Formula	Space group	Case	Theory	Remark	Result
Sc3In2GaN6	P3m1	-	LDA	-	average volume per atom 13.7 Å³/atom
ordered Zr0.5Ti0.5Si2	F222	-	revTPSS	-	D(E) averaged from about 0.4 eV below to about 0.4 eV above E_F 0.346 states/eV per atom
Ir2MoNbSi2	Pmc21	-	PBE	doubtful	average volume per atom 14.8 Å³/atom
CGe2Si	P3m1	(11-20) facet, 8.7 Å thick layer	PET-MAD-S 1.6 (machine-learned potential)	-	surface energy per unit area 0.58 J m⁻²
As3BrI2Nb3	Cm	-	MACE-MPA-0 (machine-learned potential)	-	average volume per atom 27.5 Å³/atom
CaNi2Si	P63/mmc	(10-10) facet, 10.3 Å thick layer	PBEsol	-	surface energy per unit area 1.84 J m⁻²
Co4CuSi7	P-43m	-	PBE	-	average volume per atom 13.0 Å³/atom
Ge2N4Sn	P21/m	-	PET-MAD-S 1.6+D3(BJ) (machine-learned potential)	-	heat of formation -0.07 eV/atom
ordered CdS0.5Se0.5	P4/mmm	(110) facet, 8.3 Å thick layer	WC	doubtful	D(E) averaged from about 0.2 eV below to about 0.2 eV above E_F 0.116 states/eV per atom
ordered InSb0.5As0.5	I-42d	-	PBE	-	ρ 6.845 g/cm3; average distance from each atom to its closest neighbor 2.914 Å; lattice parameter a 8.094 Å; lattice parameter c 6.315 Å; average distance between Sb and its 6 nearest neighbours 3.109 Å; average distance between As and its 6 nearest neighbours 2.957 Å
hexagonal graphite (carbon)	-	neutral interstitial H atom (H_i), calculated in a cell of 36 atoms	LDA	doubtful: the moment doesn't fit the electron count, so bands are partly filled on this k-mesh	calculated energy gap between occupied and unoccupied states 0.000 eV
YScCl2	P2/m	sheet, 2 layers	PBE+D3(BJ)	-	D(E) averaged from about 0.2 eV below to about 0.2 eV above E_F 1.090 states/eV per atom
FePdSi2	P21	(001) facet, 9.3 Å thick layer	optB86b-vdW	doubtful	vacuum work function 4.85 eV
HfN5NbZr3	Imm2	-	revTPSS	doubtful: it includes the strain energy of another functional's geometry	heat of formation -1.71 eV/atom
cadmium(II) oxide	-	(10-10) slab, thickness of about 12 Å, with substitution of the outermost Cd by Mg	LDA	-	calculated band-gap energy 0.55 eV
1T-HfS2	P-3m1	sheet, 5 layers	PBE+D3(BJ)	-	electron affinity 5.23 eV